First-principles data

The recoil ejection of SiF from the surface of Cl-passivated Si(111) (one Cl per top-layer Si) after substitution of F for Cl at 0.9 nm⁻² (1.15 nm² cell, 0 K, one simulation of a 7.732 eV kick along the outward normal to the whole SiF unit, which is anchored by 3 Si-Si bonds and whose Si sits 2.07 Å below the top atom) was studied in r2SCAN molecular dynamics, where its local moment μ(SiF) (within atomic spheres, t = 113.59 fs) equals 0.18 Bohr magnetons and its local moment μ(SiF) (within atomic spheres, t = 139.74 fs) equals 0.23 Bohr magnetons.